molybdenum (Im3̄m), free-standing (111) slab, 3 nm thick,, 33 atomic layers, 300 K, current along [10-1]
functional: r2SCAN meta-GGA
remark: not checked against measurements
ballistic conductance per width (Fermi level shifted by -0.2 eV): 20.8 G₀/nm
ballistic conductance per width (Fermi level shifted by -0.1 eV): 19.3 G₀/nm
ballistic conductance per width (Fermi level shifted by +0.1 eV): 19.9 G₀/nm
ballistic conductance per width (Fermi level shifted by +0.2 eV): 20.9 G₀/nm

metallic rhodium (Fm3̄m), free-standing (110) slab, 0.67 nm thick,, 5 atomic layers, with 9.8 N atoms/nm² adsorbed in an ordered layer on the top face, 300 K, current along [001]
functional: RPBE on rescaled r2SCAN geometries
remark: not checked against measurements; functionals differ widely on its moments
ballistic conductance per width (Fermi level shifted by -0.2 eV): 8.42 G₀/nm
ballistic conductance per width (Fermi level shifted by -0.1 eV): 9.99 G₀/nm
ballistic conductance per width (Fermi level shifted by +0.1 eV): 11.0 G₀/nm
ballistic conductance per width (Fermi level shifted by +0.2 eV): 9.58 G₀/nm

Al3Sc (Pm-3m), free-standing 1.18 nm thick (111) film, 5 atomic layers, with 3.5 Cl atoms/nm² adsorbed in an ordered layer on the top face, 300 K, current along [1-21]
functional: PBEsol on rescaled r2SCAN geometries
remark: not checked against measurements
ballistic conductance per width (Fermi level shifted by -0.2 eV): 5.48 G₀/nm
ballistic conductance per width (Fermi level shifted by -0.1 eV): 4.07 G₀/nm
ballistic conductance per width (Fermi level shifted by +0.1 eV): 4.41 G₀/nm
ballistic conductance per width (Fermi level shifted by +0.2 eV): 4.91 G₀/nm

titanium aluminide (P4/mmm), free-standing (111) slab, 0.46 nm thick,, indices of the four-atom cell, 2 atomic layers, 300 K, current along [1-10]
functional: PBEsol on rescaled r2SCAN geometries
remark: not checked against measurements; a lower magnetic state may have been missed
ballistic conductance per width (Fermi level shifted by -0.2 eV): 5.03 G₀/nm
ballistic conductance per width (Fermi level shifted by -0.1 eV): 5.15 G₀/nm
ballistic conductance per width (Fermi level shifted by +0.1 eV): 4.59 G₀/nm
ballistic conductance per width (Fermi level shifted by +0.2 eV): 5.36 G₀/nm

titanium disilicide (Fddd), free-standing (010) slab, 1.24 nm thick,, with a the shortest axis and c the longest, 18 atomic layers, both faces Si-terminated and cut 0.72 Å above the next Ti layer, 300 K, current along [100]
functional: RPBE on rescaled r2SCAN geometries
remark: not checked against measurements
ballistic conductance per width: 9.23 G₀/nm
ballistic conductance per cross-sectional area: 0.573 ×10¹⁵ S/m²
ratio to the bulk's ballistic conductance per area: 0.866
ratio to the bulk's conductivity (at the same constant relaxation time): 0.613

titanium mononitride (Fm3̄m), free-standing (110) slab, 0.45 nm thick,, 3 atomic layers, 300 K, current along [1-10]
functional: r2SCAN meta-GGA
remark: not checked against measurements
ballistic conductance per width (Fermi level shifted by -0.2 eV): 4.94 G₀/nm
ballistic conductance per width (Fermi level shifted by -0.1 eV): 5.21 G₀/nm
ballistic conductance per width (Fermi level shifted by +0.1 eV): 6.24 G₀/nm
ballistic conductance per width (Fermi level shifted by +0.2 eV): 6.97 G₀/nm

copper (Fm3̄m), free-standing (100) slab, 0.72 nm thick,, 4 atomic layers, with 7.8 O atoms/nm² adsorbed in an ordered layer on the top face, 300 K, current along [001]
functional: RPBE on rescaled r2SCAN geometries
remark: not checked against measurements
ballistic conductance per width (Fermi level shifted by -0.2 eV): 5.39 G₀/nm
ballistic conductance per width (Fermi level shifted by -0.1 eV): 5.87 G₀/nm
ballistic conductance per width (Fermi level shifted by +0.1 eV): 7.15 G₀/nm
ballistic conductance per width (Fermi level shifted by +0.2 eV): 7.62 G₀/nm

cobalt aluminide (Pm3̄m), free-standing (110) slab, 1.2 nm thick,, 6 atomic layers, with 8.9 O atoms/nm² adsorbed in an ordered layer on the top face, 300 K, current along [1-10]
functional: DFT (PBEsol)
remark: not checked against measurements
ballistic conductance per width (Fermi level shifted by -0.2 eV): 5.71 G₀/nm
ballistic conductance per width (Fermi level shifted by -0.1 eV): 5.08 G₀/nm
ballistic conductance per width (Fermi level shifted by +0.1 eV): 4.67 G₀/nm
ballistic conductance per width (Fermi level shifted by +0.2 eV): 5.21 G₀/nm

iridium (Fm3̄m), free-standing (111) slab, 1.11 nm thick,, 5 atomic layers, with 7.8 O atoms/nm² adsorbed in an ordered layer on the top face, 300 K, current along [10-1]
functional: PBEsol on rescaled r2SCAN geometries
remark: not checked against measurements
ballistic conductance per width (Fermi level shifted by -0.2 eV): 20.6 G₀/nm
ballistic conductance per width (Fermi level shifted by -0.1 eV): 20.8 G₀/nm
ballistic conductance per width (Fermi level shifted by +0.1 eV): 19.9 G₀/nm
ballistic conductance per width (Fermi level shifted by +0.2 eV): 17.9 G₀/nm

molybdenum phosphide (P6̄m2), free-standing (0001) slab, 1.11 nm thick,, 7 atomic layers, both faces Mo-terminated, with 5.5 N atoms/nm² adsorbed in an ordered layer on the top face, 300 K, current along [11-20]
functional: PBEsol + non-self-consistent spin-orbit coupling on rescaled r2SCAN geometries
remark: not checked against measurements
ballistic conductance per width: 6.61 G₀/nm
ballistic conductance per cross-sectional area: 0.463 ×10¹⁵ S/m²
ratio to the bulk's ballistic conductance per area: 0.738
ratio to the bulk's conductivity (at the same constant relaxation time): 0.305
ratio to the clean film's ballistic conductance (along the same crystal direction): 0.687

platinum (Fm3̄m), free-standing (111) slab, 2.94 nm thick,, 13 atomic layers, 300 K, current along [10-1]
functional: DFT (PBEsol)
remark: not checked against measurements
ballistic conductance per width: 69.3 G₀/nm
ballistic conductance per cross-sectional area: 1.83 ×10¹⁵ S/m²
ratio to the bulk's ballistic conductance per area: 0.855
ratio to the bulk's conductivity (at the same constant relaxation time): 0.701

tantalum mononitride (P6̄m2), free-standing (0001) slab, 0.43 nm thick,, 3 atomic layers, both faces Ta-terminated, 300 K, current along [11-20]
functional: PBEsol + non-self-consistent spin-orbit coupling on rescaled r2SCAN geometries
remark: not checked against measurements; functionals differ widely on its moments
ballistic conductance per width: 8.42 G₀/nm
ballistic conductance per cross-sectional area: 1.51 ×10¹⁵ S/m²
ratio to the bulk's ballistic conductance per area: 79.7
ratio to the bulk's conductivity (at the same constant relaxation time): 66.3

copper dialuminide (I4/mcm), free-standing (101) slab, 0.75 nm thick,, 12 atomic layers, both faces Al-terminated and cut 0.34 Å above the next Cu layer, with 4.3 H atoms/nm² adsorbed in an ordered layer on the top face, 300 K, current along [010]
functional: RPBE on rescaled r2SCAN geometries
remark: not checked against measurements
ballistic conductance per width: 4.68 G₀/nm
ballistic conductance per cross-sectional area: 0.475 ×10¹⁵ S/m²
ratio to the bulk's ballistic conductance per area: 0.504
ratio to the bulk's conductivity (at the same constant relaxation time): 0.286
ratio to the clean film's ballistic conductance (along the same crystal direction): 0.716

niobium arsenide (I4₁md), free-standing (001) slab, 0.59 nm thick,, 4 atomic layers, unlike faces with the top one Nb-terminated, with 8.3 H atoms/nm² adsorbed in an ordered layer on the top face, 300 K, current along the less conductive in-plane <100> axis
functional: PBEsol + non-self-consistent spin-orbit coupling on rescaled r2SCAN geometries
remark: not checked against measurements; functionals differ widely on its moments
ballistic conductance per width (Fermi level shifted by -0.2 eV): 3.29 G₀/nm
ballistic conductance per width (Fermi level shifted by -0.1 eV): 2.97 G₀/nm
ballistic conductance per width (Fermi level shifted by +0.1 eV): 3.29 G₀/nm
ballistic conductance per width (Fermi level shifted by +0.2 eV): 2.03 G₀/nm

IrAl (Pm3̄m), free-standing (110) slab, 4.02 nm thick,, 19 atomic layers, 300 K, current along [001]
functional: PBEsol on rescaled r2SCAN geometries
remark: not checked against measurements
ballistic conductance per width (Fermi level shifted by -0.2 eV): 21.5 G₀/nm
ballistic conductance per width (Fermi level shifted by -0.1 eV): 21.4 G₀/nm
ballistic conductance per width (Fermi level shifted by +0.1 eV): 20.6 G₀/nm
ballistic conductance per width (Fermi level shifted by +0.2 eV): 24.7 G₀/nm

titanium monosilicide (Pnma), free-standing (001) slab, 0.75 nm thick,, 12 atomic layers, both faces Si/Ti-terminated and cut 1.13 Å above the next Si/Ti layer, 300 K, current along [100]
functional: r2SCAN meta-GGA
remark: not checked against measurements; very sensitive to the Fermi level
ballistic conductance per width (Fermi level shifted by -0.2 eV): 3.05 G₀/nm
ballistic conductance per width (Fermi level shifted by -0.1 eV): 3.27 G₀/nm
ballistic conductance per width (Fermi level shifted by +0.1 eV): 1.74 G₀/nm
ballistic conductance per width (Fermi level shifted by +0.2 eV): 2.75 G₀/nm

rhodium silicide (Pnma), free-standing (001) slab, 0.64 nm thick,, 8 atomic layers, both faces Si-terminated and cut 0.93 Å above the next Rh layer, 300 K, current along [010]
functional: PBEsol on rescaled r2SCAN geometries
remark: not checked against measurements
ballistic conductance per width (Fermi level shifted by -0.2 eV): 6.32 G₀/nm
ballistic conductance per width (Fermi level shifted by -0.1 eV): 6.03 G₀/nm
ballistic conductance per width (Fermi level shifted by +0.1 eV): 3.99 G₀/nm
ballistic conductance per width (Fermi level shifted by +0.2 eV): 5.52 G₀/nm

molybdenum disilicide (I4/mmm), free-standing (110) slab, 1.13 nm thick,, 5 atomic layers, with 5.6 H atoms/nm² adsorbed in an ordered layer on the top face, 300 K, current along [1-10]
functional: r2SCAN meta-GGA
remark: not checked against measurements
ballistic conductance per width (Fermi level shifted by -0.2 eV): 5.83 G₀/nm
ballistic conductance per width (Fermi level shifted by -0.1 eV): 4.82 G₀/nm
ballistic conductance per width (Fermi level shifted by +0.1 eV): 5.39 G₀/nm
ballistic conductance per width (Fermi level shifted by +0.2 eV): 6.37 G₀/nm

cobalt (P6₃/mmc), free-standing (0001) slab, 1.19 nm thick,, 6 atomic layers, 300 K, current along [1-100]
functional: DFT (PBEsol)
remark: not checked against measurements; a lower magnetic state may have been missed
ballistic conductance per width: 18.1 G₀/nm
ballistic conductance per cross-sectional area: 1.18 ×10¹⁵ S/m²
ratio to the bulk's ballistic conductance per area: 1.08
ratio to the bulk's conductivity (at the same constant relaxation time): 1.17
share of the ballistic conductance in the majority spin channel: 41 %

nickel disilicide (Fm3̄m), free-standing (110) slab, 1.14 nm thick,, 6 atomic layers, 300 K, current along [001]
functional: RPBE on rescaled r2SCAN geometries
remark: not checked against measurements
ballistic conductance per width: 7.42 G₀/nm
ballistic conductance per cross-sectional area: 0.495 ×10¹⁵ S/m²
ratio to the bulk's ballistic conductance per area: 0.870
ratio to the bulk's conductivity (at the same constant relaxation time): 0.743

cobalt disilicide (Fm3̄m), free-standing (110) slab, 0.75 nm thick,, 4 atomic layers, with 5 F atoms/nm² adsorbed in an ordered layer on the top face, 300 K, current along [001]
functional: r2SCAN meta-GGA
remark: not checked against measurements
ballistic conductance per width (Fermi level shifted by -0.2 eV): 3.34 G₀/nm
ballistic conductance per width (Fermi level shifted by -0.1 eV): 3.40 G₀/nm
ballistic conductance per width (Fermi level shifted by +0.1 eV): 3.16 G₀/nm
ballistic conductance per width (Fermi level shifted by +0.2 eV): 2.98 G₀/nm

tantalum arsenide (I4₁md), free-standing (001) slab, 0.59 nm thick,, 4 atomic layers, unlike faces with the top one Ta-terminated, 300 K, current along the more conductive in-plane <100> axis
functional: r2SCAN meta-GGA
remark: not checked against measurements; magnetic here, unlike the bulk, perhaps spuriously
ballistic conductance per width (Fermi level shifted by -0.2 eV): 6.04 G₀/nm
ballistic conductance per width (Fermi level shifted by -0.1 eV): 4.95 G₀/nm
ballistic conductance per width (Fermi level shifted by +0.1 eV): 4.28 G₀/nm
ballistic conductance per width (Fermi level shifted by +0.2 eV): 4.29 G₀/nm

RuAl (Pm-3m), free-standing 1.9 nm thick (110) film, 9 atomic layers, with 7.9 N atoms/nm² adsorbed in an ordered layer on the top face, 300 K, current along [1-10]
functional: PBEsol on rescaled r2SCAN geometries
remark: not checked against measurements
ballistic conductance per width: 17.7 G₀/nm
ballistic conductance per cross-sectional area: 0.724 ×10¹⁵ S/m²
ratio to the bulk's ballistic conductance per area: 0.529
ratio to the bulk's conductivity (at the same constant relaxation time): 0.333

nickel monoaluminide (Pm3̄m), free-standing (110) slab, 1.21 nm thick,, 6 atomic layers, with 8.6 H atoms/nm² adsorbed in an ordered layer on the top face, 300 K, current along [001]
functional: RPBE on rescaled r2SCAN geometries
remark: not checked against measurements
ballistic conductance per width (Fermi level shifted by -0.2 eV): 13.0 G₀/nm
ballistic conductance per width (Fermi level shifted by -0.1 eV): 12.1 G₀/nm
ballistic conductance per width (Fermi level shifted by +0.1 eV): 11.5 G₀/nm
ballistic conductance per width (Fermi level shifted by +0.2 eV): 11.3 G₀/nm

Ta (Im-3m), free-standing 1.81 nm thick (111) film, 19 atomic layers, 300 K, current along [10-1]
functional: PBEsol on rescaled r2SCAN geometries
remark: not checked against measurements; functionals differ widely on its moments
ballistic conductance per width: 16.9 G₀/nm
ballistic conductance per cross-sectional area: 0.728 ×10¹⁵ S/m²
ratio to the bulk's ballistic conductance per area: 0.406
ratio to the bulk's conductivity (at the same constant relaxation time): 0.159

niobium metal (Im3̄m), free-standing (100) slab, 0.66 nm thick,, 4 atomic layers, 300 K, current along [001]
functional: PBEsol on rescaled r2SCAN geometries
remark: not checked against measurements; functionals differ widely on its moments
ballistic conductance per width (Fermi level shifted by -0.2 eV): 9.56 G₀/nm
ballistic conductance per width (Fermi level shifted by -0.1 eV): 10.7 G₀/nm
ballistic conductance per width (Fermi level shifted by +0.1 eV): 11.1 G₀/nm
ballistic conductance per width (Fermi level shifted by +0.2 eV): 11.2 G₀/nm

RuSi (Pm-3m), free-standing 1.9 nm thick (100) film, 13 atomic layers, both faces Si-terminated, 300 K, current along [010]
functional: PBEsol on rescaled r2SCAN geometries
remark: not checked against measurements
ballistic conductance per width: 16.1 G₀/nm
ballistic conductance per cross-sectional area: 0.660 ×10¹⁵ S/m²
ratio to the bulk's ballistic conductance per area: 1.45
ratio to the bulk's conductivity (at the same constant relaxation time): 0.771

Mo2N (I41/amd), free-standing 0.64 nm thick (100) film, 3 atomic layers, 300 K, current along [010]
functional: PBEsol on rescaled r2SCAN geometries
remark: not checked against measurements
ballistic conductance per width (Fermi level shifted by -0.2 eV): 5.42 G₀/nm
ballistic conductance per width (Fermi level shifted by -0.1 eV): 5.78 G₀/nm
ballistic conductance per width (Fermi level shifted by +0.1 eV): 4.15 G₀/nm
ballistic conductance per width (Fermi level shifted by +0.2 eV): 5.84 G₀/nm

tungsten carbide (P6̄m2), free-standing (101̄0) slab, 0.76 nm thick,, 6 atomic layers, unlike faces with the top one C-terminated, 300 K, current along [0001]
functional: RPBE on rescaled r2SCAN geometries
remark: not checked against measurements; a lower magnetic state may have been missed; functionals differ widely on its moments
ballistic conductance per width: 9.78 G₀/nm
ballistic conductance per cross-sectional area: 0.993 ×10¹⁵ S/m²
ratio to the bulk's ballistic conductance per area: 4.34
ratio to the bulk's conductivity (at the same constant relaxation time): 3.00

Os (P63/mmc), free-standing 1.1 nm thick (11-20) film, 8 atomic layers, 300 K, current along [0001]
functional: r2SCAN meta-GGA
remark: not checked against measurements; the relaxation wasn't fully converged; magnetic here, unlike the bulk, perhaps spuriously; functionals differ widely on its moments
ballistic conductance per width: 14.3 G₀/nm
ballistic conductance per cross-sectional area: 1.01 ×10¹⁵ S/m²
ratio to the bulk's ballistic conductance per area: 0.701
ratio to the bulk's conductivity (at the same constant relaxation time): 0.354
share of the ballistic conductance in the majority spin channel: 52 %

tungsten (Im3̄m), free-standing (110) slab, 1.35 nm thick,, 6 atomic layers, 300 K, current along [001]
functional: RPBE on rescaled r2SCAN geometries
remark: not checked against measurements
ballistic conductance per width: 19.7 G₀/nm
ballistic conductance per cross-sectional area: 1.12 ×10¹⁵ S/m²
ratio to the bulk's ballistic conductance per area: 1.25
ratio to the bulk's conductivity (at the same constant relaxation time): 1.09

Ru (P63/mmc), free-standing 1.35 nm thick (11-20) film, 10 atomic layers, 300 K, current along [0001]
functional: r2SCAN meta-GGA
remark: not checked against measurements; magnetic here, unlike the bulk, perhaps spuriously; functionals differ widely on its moments
ballistic conductance per width (Fermi level shifted by -0.2 eV): 18.0 G₀/nm
ballistic conductance per width (Fermi level shifted by -0.1 eV): 17.5 G₀/nm
ballistic conductance per width (Fermi level shifted by +0.1 eV): 18.8 G₀/nm
ballistic conductance per width (Fermi level shifted by +0.2 eV): 19.6 G₀/nm